tetragonal Ba2HfO4 (I4/mmm)
functional: r2SCAN+U ΔSCF, scaled to measurement
estimated energy of Ce³⁺'s lowest 4f-5d absorption: 3.53 eV

monoclinic SrFe2(PO4)2 (P2_1/c)
functional: r2SCAN+U
shear modulus: 45 GPa
Young's modulus: 114 GPa